DFT results

KH2C10O8S4 in P-1
functional: r²SCAN
bare plasma frequency ω_pl: 1.00 eV
rms Fermi velocity ⟨v_F²⟩^(1/2): 2.34 ×10⁵ m/s
λ × ρ_0: 114 ×10⁻¹⁶ Ω m²
smallest intraband plasma frequency: 0.02 eV
maximum plasma frequency: 1.73 eV
best-axis ρλ: 38.3 ×10⁻¹⁶ Ω m²

YAgPb in P-62m, No. 189
functional: r²SCAN
C11: 112 GPa
C12: 42.5 GPa
C13: 58.1 GPa
C33: 113 GPa
C44: 45.8 GPa

LaSn2Bi3 in Pmc21, No. 26
functional: r²SCAN+rVV10
d_NN(Sn–Bi): 2.95 Å
d_NN(La–Bi): 3.35 Å

TaCoIr in C2/m, No. 12
functional: r²SCAN
average QTAIM atomic volume of Ta: 12.4 Å3
average QTAIM atomic volume of Co: 11.9 Å3
average QTAIM atomic volume of Ir: 19.5 Å3

AmS2O9 in P-1, No. 2
functional: r²SCAN shifted to the HSE06 gap
lowest photon energy with direct absorption coefficient α_dir ≥ 1 μm⁻¹: 2.80 eV
calculated onset energy in excess of the band gap E_g: 0.02 eV
lowest photon energy with direct absorption coefficient α_dir ≥ 10 μm⁻¹: 2.93 eV
optical absorption coefficient for vertical transitions at a wavelength of 589 nm: 0.00 per μm
theoretical maximum power conversion efficiency of a 0.5 μm thick solar cell from direct absorption: 7.0 %

HfNiIrPt in Pmmm, No. 47
functional: r²SCAN
average QTAIM atomic volume of Hf: 11.3 Å3
average QTAIM atomic volume of Ni: 11.5 Å3
average QTAIM atomic volume of Ir: 18.2 Å3
average QTAIM atomic volume of Pt: 18.2 Å3

LiGaMo2O8 in P-1, No. 2
functional: r²SCAN
effective electron mass at 10° to the a direction: 4.3 m₀
electron effective mass m_e* at 13° from the (001) normal: 9.5 m₀
electron effective mass at 14° from the b axis: 22 m₀

La3AuAl3 in C2/m
functional: r²SCAN
imaginary part of the dielectric constant due to interband transitions at 0.5 eV: 62
imaginary part of the dielectric constant due to interband transitions at 0.75 eV: 47
imaginary part of the dielectric constant due to interband transitions at 1 eV: 31
imaginary part of the dielectric constant due to interband transitions at 1.25 eV: 25
imaginary part of the dielectric constant due to interband transitions at 1.5 eV: 23
imaginary part of the dielectric constant due to interband transitions at 2 eV: 21

Pd2SbTe2 in C2/m, No. 12
functional: r²SCAN
spectral width of the indefinite-permittivity range: 0.00 eV
⟨ε_2^inter⟩ (800–2500 nm): 43

Cs2Bi3 in Fmmm
functional: r²SCAN+rVV10
reflectance dip wavelength: 480 nm
minimum reflectance of the dip: 30 %

YScAg in I4mm, No. 107
functional: r²SCAN
Y magnetic moment: 0.35 μB
Sc magnetic moment: 0.42 μB

Zr5PdIn4 in P4/mmm
functional: r²SCAN
bare conduction-electron plasma energy E_p: 4.18 eV
smallest principal Drude plasma energy ħω_p: 3.11 eV
lowest-energy plasmon: 14.06 eV
solar absorptance α_s (opaque): 45 %
VLT (10 nm film): 28 %
spectral width of the indefinite-permittivity range: 0.00 eV

Mo3Ir in Pm-3n
functional: r²SCAN
d_NN(Mo–Mo): 2.48 Å
d_NN(Mo–Ir): 2.78 Å

WFe4Zn in F-43m, No. 216
functional: r²SCAN
optical dielectric constant (real part, 633 nm): 4.8
ε″(633 nm): 23

LiSrGdTe3 in Cmcm
functional: r²SCAN+rVV10
magnetization M: 0.00 μB per atom

CaTiO3 in R-3c, No. 167
functional: r²SCAN
mean Bader effective charge Q_B of Ca: 1.61 e
mean Bader effective charge Q_B of Ti: 2.35 e
mean Bader effective charge Q_B of O: -1.32 e

Zr3Ni3PdAs4 in Pm, No. 6
functional: r²SCAN
shear modulus of elasticity: 65.0 GPa
Young's modulus: 169 GPa
Poisson coefficient: 0.30
crystallographic density D_x: 7.79 g cm⁻³
incompressibility K: 139 GPa
universal anisotropic index: 0.15

AgZnSn in I4/mmm, No. 139
functional: r²SCAN
lightness in the CIE L*a*b* color space: 90
CIE 1976 a* coordinate: 1
b*: -1
C*_ab: 1

Cs2RbPuO5 in Immm, No. 71
functional: r²SCAN
average electron effective mass: 5.70 m₀

Mg4Pt2Cu in R-3m, No. 166
functional: r²SCAN
C11: 140 GPa
C12: 80.0 GPa
C13: 60.2 GPa
C33: 131 GPa
C44: 27.4 GPa
C14: -8.8 GPa

KSn3Cl7 in C2/m, No. 12
functional: r²SCAN+rVV10
hole effective mass along a direction 2° from [101]: 0.84 m₀
hole effective mass along the b axis: 1.5 m₀
hole effective mass along a direction 13° from [10−1]: 5.0 m₀

Sc4GePTe2 in P2/m
functional: r²SCAN
germanium electric field gradient (V_zz): 0.67 ×10²¹ V/m²
EFG asymmetry (Ge): 0.24
Ge quadrupolar coupling magnitude: 3.17 MHz
maximum germanium nuclear quadrupole resonance (NQR) frequency: 0.525 MHz
phosphorus electric field gradient (V_zz): -0.20 ×10²¹ V/m²
EFG asymmetry (P): 0.07

Tl5Hg2I4Br5 in I4/mcm, No. 140
functional: r²SCAN+rVV10
energy above the ground-state hull: 0.0 meV per atom
cohesive energy: 2.38 eV per atom
crystallographic density D_x: 7.02 g cm⁻³
ΔH_f (incl. SOC): -0.672 eV per atom

YInSi in Cmcm, No. 63
functional: r²SCAN
silicon electric field gradient (V_zz): -3.60 ×10²¹ V/m²
EFG asymmetry (Si): 0.98

Sc6PtGe2Se3 in C2/m, No. 12
functional: r²SCAN
occupation n_3d per Sc atom: 1.8
Sc 3d-band center vs. E_F (occupied states): -2.64 eV
occupation n_5d per Pt atom: 9.1
Pt 5d-band center vs. E_F (occupied states): -3.68 eV
occupation n_4s per Ge atom: 1.5
Ge 4s-band center vs. E_F (occupied states): -8.44 eV

Ta3Nb6W in P21/m, No. 11
functional: r²SCAN
DOS(E_F): 1.17 per eV per atom

Mg3InGa8 in P3m1, No. 156
functional: r²SCAN
lightness in the CIE L*a*b* color space: 95
CIE 1976 a* coordinate: 0.00
b*: -1
C*_ab: 1

InSb3(PO4)6 in Pc, No. 7
functional: r²SCAN
density-of-states mass of conduction electrons: 0.73 m₀
effective DOS N_c (T = 300 K): 1.6e+19 cm⁻³
spacing of the two lowest CBs: 0.36 eV
hole effective mass m_p*: 12 m₀
effective hole mass for density of states calculations: 11 m₀
N_v at room temperature: 8.9e+20 cm⁻³

La2NbPt3Ge4 in P-4m2, No. 115
functional: r²SCAN
La 5d PDOS at E_F (states/eV/La atom): 0.32
La 4f PDOS at E_F (states/eV/La atom): 0.048
Nb 4d PDOS at E_F (states/eV/Nb atom): 1.29
Pt 5d PDOS at E_F (states/eV/Pt atom): 0.19
Ge 4s PDOS at E_F (states/eV/Ge atom): 0.032
Ge 4p PDOS at E_F (states/eV/Ge atom): 0.16

Ca2PdZn5 in Cmcm
functional: r²SCAN
mean atomic volume: 19.3 Å³/atom

Y7Pd2Zn in P4/mbm, No. 127
functional: r²SCAN
average QTAIM atomic volume of Y: 23.3 Å3
average QTAIM atomic volume of Pd: 35.0 Å3
average QTAIM atomic volume of Zn: 36.1 Å3

HfTi2Nb2 in P21/m, No. 11
functional: r²SCAN
d_NN(Ti–Nb): 2.59 Å
d_NN(Nb–Nb): 2.67 Å
d_NN(Hf–Nb): 2.87 Å